DFT results

crystal  case  method  remark  E_rel with respect to O_ads [eV]
interstitial O atom beneath the Cu(111) surface  the most weakly bound atom of an adsorbed layer of 15.8 O atoms/nm² (8 per cell), with the others left on the surface, most stable site 2.15 to 4.3 Å deep  RPBE on rescaled rev-vdW-DF2 geometries  the same calculation in rev-vdW-DF2 missed its lab check on pure metals; metastable, as a structure with a displaced host atom lies over 1 eV lower; reference state: magnetic, but relaxed without spin; reference state: metastable, as a structure with a displaced host atom lies over 1 eV lower  -1.61
subsurface interstitial O under the Si-terminated NbSi2(10-12) surface  the most weakly bound atom of an adsorbed layer of 4.9 O atoms/nm² (5 per cell), with the others left on the surface, most stable site up to 2.15 Å deep  RPBE on rescaled rev-vdW-DF2 geometries  the same calculation in rev-vdW-DF2 missed its lab check on pure metals  1.77
subsurface interstitial O under the Si-terminated PtSi(011) surface  axes b < a < c, the most weakly bound atom of an adsorbed layer of 10.1 O atoms/nm² (8 per cell), with the others left on the surface, most stable site up to 2.37 Å deep  rev-vdW-DF2  this method missed its lab check on pure metals; a host atom moved far off its site; metastable, as a structure with a displaced host atom lies over 1 eV lower; reference state: metastable, as a structure with a displaced host atom lies over 1 eV lower  -0.37
Si-terminated C54-TiSi₂(111) with subsurface interstitial O  axes a < b < c, the most weakly bound atom of an adsorbed layer of 10.3 O atoms/nm² (7 per cell), with the others left on the surface, most stable site up to 2.15 Å deep  BEEF-vdW on rescaled rev-vdW-DF2 geometries  the same calculation in rev-vdW-DF2 missed its lab check on pure metals; the clean surface is partly reconstructed; metastable, as a structure with another adatom moved lies lower; reference state: metastable, as a structure with one of the layer's atoms under the surface lies lower  0.78
interstitial O atom beneath the Rh(100) surface  the most weakly bound atom of an adsorbed layer of 10.4 O atoms/nm² (6 per cell), with the others left on the surface, most stable site 2.15 to 4.3 Å deep  RPBE on rescaled rev-vdW-DF2 geometries  the same calculation in rev-vdW-DF2 missed its lab check on pure metals; the layer reconstructs the surface, and other reconstructions may be lower  2.09
subsurface O_i beneath Al/Rh-terminated RhAl(110)  the most weakly bound atom of an adsorbed layer of 10.6 O atoms/nm² (8 per cell), with the others left on the surface, most stable site up to 2.15 Å deep  BEEF-vdW on rescaled rev-vdW-DF2 geometries  the same calculation in rev-vdW-DF2 missed its lab check on pure metals; the layer reconstructs the surface, and other reconstructions may be lower; a whole plane shifted sideways, so it may depend on the slab's size; metastable, as a structure with another adatom moved lies lower  1.74
subsurface O_i beneath Al/Co-terminated CoAl(110)  the most weakly bound atom of an adsorbed layer of 10.3 O atoms/nm² (7 per cell), with the others left on the surface, most stable site up to 2.15 Å deep  r2SCAN+rVV10 on rescaled rev-vdW-DF2 geometries  the same calculation in rev-vdW-DF2 missed its lab check on pure metals; the slab may have a lower magnetic state; metastable, as a structure with another adatom moved lies lower; reference state: magnetic, but relaxed without spin  1.28
subsurface interstitial O under the Si-terminated tetragonal WSi2(112) surface  the most weakly bound atom of an adsorbed layer of 9.7 O atoms/nm² (8 per cell), with the others left on the surface, most stable site 2.15 to 4.3 Å deep  RPBE on rescaled rev-vdW-DF2 geometries  the same calculation in rev-vdW-DF2 missed its lab check on pure metals; the layer reconstructs the surface, and other reconstructions may be lower  4.41
oxygen interstitial in the subsurface region of Al₃Ti(110) (Al-terminated)  the most weakly bound atom of an adsorbed layer of 10.0 O atoms/nm² (7 per cell), with the others left on the surface, most stable site up to 2.15 Å deep  rev-vdW-DF2  this method missed its lab check on pure metals; the layer reconstructs the surface, and other reconstructions may be lower; metastable, as a structure with another adatom moved lies lower; reference state: metastable, as a structure with one of the layer's atoms under the surface lies lower  0.10
subsurface interstitial O under the Ni-terminated δ-Ni2Si(100) surface  axes b < a < c, the most weakly bound atom of an adsorbed layer of 5.7 O atoms/nm² (3 per cell), with the others left on the surface, most stable site 2.15 to 4.3 Å deep  rev-vdW-DF2  this method missed its lab check on pure metals; reference state: metastable, as a structure with a displaced host atom lies lower  2.22
subsurface interstitial O under the Al/Ni-terminated NiAl(110) surface  the most weakly bound atom of an adsorbed layer of 10.0 O atoms/nm² (7 per cell), with the others left on the surface, most stable site up to 2.15 Å deep  rev-vdW-DF2  this method missed its lab check on pure metals  0.84
subsurface O_i beneath Co/Si-terminated CoSi(100)  1.3 O atoms/nm², most stable site up to 2.15 Å deep  rev-vdW-DF2  this method missed its lab check on pure metals  2.68